DFT results

Ni2MnGa (I4/mmm) / DFT (r2SCAN) / intraband plasma frequency 6.73 eV / rms electron group velocity at E_F 7.69 ×10⁵ m/s / figure of merit ρ_0λ 8.92 ×10⁻¹⁶ Ω m² / plasma frequency along the direction where it is lowest 6.07 eV / largest principal value of ω_p 7.90 eV / product of bulk resistivity and mean free path (ρ_0λ) along the optimal axis 5.66 ×10⁻¹⁶ Ω m²
IrCu5Ga2 (Pbam) / DFT (r2SCAN) / intraband plasma frequency 4.46 eV / rms electron group velocity at E_F 5.56 ×10⁵ m/s / figure of merit ρ_0λ 15.0 ×10⁻¹⁶ Ω m² / plasma frequency along the direction where it is lowest 3.80 eV / largest principal value of ω_p 5.46 eV / product of bulk resistivity and mean free path (ρ_0λ) along the optimal axis 10.7 ×10⁻¹⁶ Ω m²